AlBNAs (P-6m2) by PBE+D3(BJ) -> density 3.227 g/cm3, average nearest-neighbor distance 1.880 Å, cell parameter a 3.257 Å, lattice constant c 7.100 Å, average of the 3 shortest interatomic distances from the Al site 1.880 Å
TiWSi2 (Pmc21), -1.5% uniaxial strain along [010] by DFT (PBEsol) -> average DOS within approximately ±0.2 eV of the Fermi level 0.701 states/eV per atom, strain energy 3.905 meV/atom, uniaxial tensile stress (negative in compression) -5.848 GPa
BaSnS3 (R3m) by DFT (PBE) -> density 4.393 g/cm3, average nearest-neighbor distance 2.852 Å, cell parameter a 4.199 Å, lattice constant c 26.16 Å, average of the 6 shortest interatomic distances from the Ba site 3.141 Å [lab value: BaSnS3 (monoclinic): density 4.14 g/cm³ (experimental)]
ZnCdBr4 (P2/m) by rev-vdW-DF2 (remark: doubtful) -> m_h* (harmonic average over directions) 1.176 m0
Hf2CO2 (I4/mmm) by r2SCAN+D3(BJ) -> formation enthalpy -1.45 eV per atom
TiWS3Se (P3m1) by MACE-MPA-0 (machine-learned potential) (remark: doubtful: it includes the strain energy of another functional's geometry) -> formation enthalpy -0.85 eV per atom
TiHf2CN2 (I4mm), +1% biaxial strain in the (001) plane by DFT (PBEsol) -> cell parameter a 3.185 Å, lattice constant c 13.28 Å, density 10.97 g/cm3, average nearest-neighbor distance 2.159 Å, shortest Hf–neighbor distance in the first coordination shell 2.164 Å, maximum first-shell bond length around hafnium 2.337 Å
Ga2NiRu (P4/mmm), +1.5% shear strain between [100] and [001] by DFT (LDA) -> total density of states (TDOS) at E_F 0.350 states/eV per atom, mean magnitude of the group velocity on the Fermi surface 5.476 10⁵ m/s, strain energy 0.821 meV/atom, shear stress component 1.401 GPa